An isolated sheet of 3R-TaS₂ (2 layers) was studied in PBE+D3(BJ), where its cleavage energy equals 0.57 J/m^2.
An isolated sheet of In₆Te₃Se₂S (Cm) (1 layer) was studied in PBE+D3(BJ), where its cleavage energy equals 0.31 J/m^2.
A sheet of Ni2P2As3F3 (Cm) (1 layer) was studied in rev-vdW-DF2, where its cleavage energy equals 0.19 J/m^2.
An isolated sheet of tungstenite (WS₂) (P6₃/mmc) (3 layers) was studied in optB88-vdW, where its cleavage energy equals 0.46 J/m^2.
A sheet of beta-InSe (P63/mmc) (2 layers) was studied in PBE+D3(BJ), where its cleavage energy equals 0.30 J/m^2.
An isolated sheet of InBi₂SbTe₆ (Pm) (2 layers) was studied in PET-OMAD-S+D3(BJ) (machine-learned potential), where its cleavage energy equals 0.77 J/m^2.
Within DFT-LDA, an isolated sheet of 3R-MoSe₂ (3 layers) is found to have a cleavage energy of 0.21 J/m^2.
Within PBE+D3(BJ), an isolated sheet of TaSe₂ (P6₃/mmc) (3 layers) is found to have a cleavage energy of 0.58 J/m^2.
An isolated sheet of PtSSe (P2₁/m) (2 layers) was studied in r2SCAN+D3(BJ), where its cleavage energy equals 0.44 J/m^2.
Within PBE+D3(BJ), an isolated sheet of HfSSe (P3m1) (1 layer) is found to have a cleavage energy of 0.41 J/m^2.
An isolated sheet of ReMoS₂Se₂ (Cm) (2 layers) was studied in rev-vdW-DF2, where its cleavage energy equals 0.47 J/m^2.
An isolated sheet of Mo₂S₃Se (C2/m) (1 layer) was studied in DFT-LDA, where its cleavage energy equals 0.32 J/m^2.
Within PBE+D3(BJ), an isolated sheet of MoWS₂Te₂ (Cm) (1 layer) is found to have a cleavage energy of 0.67 J/m^2.
An isolated sheet of TiOBr (Pmmn) (1 layer) was studied in DFT-LDA (remark: doubtful), where its cleavage energy equals 0.15 J/m^2.
An isolated sheet of TiHf₂S₆ (C2/m) (2 layers) was studied in MACE-MPA-0+D3(BJ) (machine-learned potential), where its cleavage energy equals 0.40 J/m^2.
Within DFT-LDA, an isolated sheet of MoTaSe₄ (Cm) (2 layers) is found to have a cleavage energy of 0.42 J/m^2.
Within PBE+D3(BJ), an isolated sheet of MoSTe (R3m) (2 layers) is found to have a cleavage energy of 0.80 J/m^2.
Within MACE-MPA-0+D3(BJ) (machine-learned potential), an isolated sheet of InS (P6₃/mmc) (2 layers) is found to have a cleavage energy of 0.33 J/m^2.
An isolated sheet of ZrHfS₄ (P2/m) (2 layers) was studied in PBE+D3(BJ), where its cleavage energy equals 0.42 J/m^2.
An isolated sheet of VInSe₄ (P2/m) (1 layer) was studied in PBE+D3(BJ), where its cleavage energy equals 0.55 J/m^2.
An isolated sheet of VLuS₆ (Pm) (1 layer) was studied in PBE+D3(BJ), where its cleavage energy equals 0.47 J/m^2.
Within PBE+D3(BJ), a sheet of NiPS3 (C2/m) (1 layer) (remark: not the ground state) is found to have a cleavage energy of 0.38 J/m^2.
Within PBE+D3(BJ), a sheet of Hf2SSe3 (P-3m1) (1 layer) is found to have a cleavage energy of 0.41 J/m^2.
A sheet of alpha-AuSe (C2/m) (1 layer) was studied in PBE+D3(BJ), where its cleavage energy equals 0.52 J/m^2.